Computed values

transition-state theory on r2SCAN+rVV10 gives the reaction HfCp(NMe2)3 → C11H22HfN3* + H* (by C-H scission; HfCp(NMe2)3 = (cyclopentadienyl)tris(dimethylamido)hafnium) at a full inhibitor layer of pyridine (bound by pyridine → C5H4N* + ½ H2; 4.7 per nm²) on clean (110) surface of tungsten (1.48 nm² slab cell, gas phase at 10 Pa) (remark: not checked against measurements; a product has no bond to the surface, and might desorb; with estimated vibrations) a log10 of the reverse rate constant in s⁻¹ (250 °C) of -1.9. transition-state theory on r2SCAN+rVV10 predicts that the reaction Ru(C6H6)(chd) → Ru(chd)* + C6H6* (and then C6H6 leaves to the gas; Ru(C6H6)(chd) = (benzene)(1,3-cyclohexadiene)ruthenium) on bare TiN(100) (1.16 nm² cell, gas at 10 Pa) (remark: this method missed its lab check on sticking probabilities; a higher saddle may lie on the way) has a log10 of the reverse rate constant in s⁻¹ (250 °C) of 3.4 and a log10 of the reaction probability per collision (250 °C) of 0.0. transition-state theory on rev-vdW-DF2//r2SCAN+rVV10 predicts that the reaction MoOF4 → MoOF3* + F* on clean (0001) surface of ruthenium (1.01 nm² slab cell, gas phase at 10 Pa) (remark: this method missed its lab check on sticking probabilities; a higher saddle may lie on the way) has a log10 of the reverse rate constant in s⁻¹ (250 °C) of 9.0. transition-state theory on optB88-vdW//r2SCAN+rVV10 predicts that the reaction OH* + PhPO3H2 → C6H6O3P* + H2O (PhPO3H2 = phenylphosphonic acid) on OH-terminated amorphous Al2O3 (7.2 OH nm⁻²) (1.11 nm² slab cell, gas phase at 10 Pa) (remark: r2SCAN+rVV10 missed its lab check on sticking probabilities; one patch of a glass that a learned potential made; the slab has a lower form; with estimated vibrations) has a log10 of the reverse rate constant in s⁻¹ (250 °C) of 9.6 and a log10 of the reaction probability per collision (250 °C) of 0.0. transition-state theory on rev-vdW-DF2//r2SCAN+rVV10 gives the reaction MoCl5 → MoCl4* + Cl* at a full inhibitor layer of pivalic acid (bound by tBuCOOH → C5H9O* + O* + ½ H2; 2.6 per nm²) on clean (110) surface of molybdenum (1.54 nm² slab cell, gas phase at 10 Pa) (remark: not checked against measurements; from a constrained structure, not a true saddle; other bonds change too; the inhibitors move aside, over an unknown barrier; the top may be a constrained point on the way into the layer; with estimated vibrations) a log10 of the reverse rate constant in s⁻¹ (400 °C) of 5.0.